DFT results

| compound | space group | system | theory | remark | result |
|---|---|---|---|---|---|
| A-type lanthana | - | Ge_La–Y_La center, charge -3, atom: Y with 7 O at 2.16 to 3.07 Å, part of the defect | HSE06 ΔSCF on r²SCAN geometries | such values missed their lab check, which had only other elements | Y 3d core-level binding energy shift relative to substitutional Y on the La site in charge state 0 -0.78 eV |
| HfZrO₄ (HZO) | Pc | Y_Zr–Y_Zr center, polar orthorhombic phase, Hf and Zr in alternate (001) planes, charge 0, atom: Y with 8 O at 2.16 to 3.05 Å, part of the defect | PBEsol ΔSCF on r²SCAN geometries | such values missed their lab check, which had only other elements | Y 3d core-level binding energy shift relative to substitutional Y on the Hf site in charge state -1 0.13 eV |